Computed values

formula	case	method	remark	minimum vacancy–ruthenium separation after structural relaxation [Å]	minimum vacancy–oxygen separation after structural relaxation [Å]	minimum vacancy–hafnium separation after structural relaxation [Å]	equilibrium distance from the moved O to the nearest Ru [Å]	distance from the moved O to the nearest O (after relaxation) [Å]
short-circuited RuO2(100)/Pca2_1-HfO2(001)/RuO2(100) heterostructure with each electrode terminated by its O plane	8 cation planes thick, rutile RuO2 strained to fit the film, abrupt single-domain model, polarization counted from cubic fluorite, polarized from bottom to top, with one O moved from the film's outermost layer into the electrode at the top interface, one per 79 Å², neutral cell	r2SCAN+rVV10	not checked against measurements; an electrode reconstructed	2.06	2.50	2.08	1.90	2.14